Computed values

MACE-MPA-0 (machine-learned potential) gives Ti3Ni3Si2Ge [P-6] a formation energy from the elements of -0.75 eV/atom.
r2SCAN+D3(BJ) predicts that TaPtS2Se2 [P2/m] has a formation energy from the elements of -0.65 eV/atom.
PET-OMat-S (machine-learned potential) predicts that Cd2SnGeAs4 [Aem2] has a formation energy from the elements of -0.07 eV/atom.
r2SCAN+rVV10 predicts that ScGe2GaTe5 [P3m1] has a formation energy from the elements of -0.45 eV/atom.
DFT-PBEsol predicts that CdGa4P4Se [R3m] has a formation energy from the elements of -0.39 eV/atom.
MS-PBEl gives Pb4MgS2Se3 [R-3m] (remark: doubtful: it includes the strain energy of another functional's geometry) a formation energy from the elements of -0.61 eV/atom.
DFT-HSE06 predicts that Y2Ni4AlGe3 [P-4m2] has a formation energy from the elements of -0.76 eV/atom.
r2SCAN+D3(BJ) gives Ga2TeSe [P-3m1] a formation energy from the elements of -0.52 eV/atom.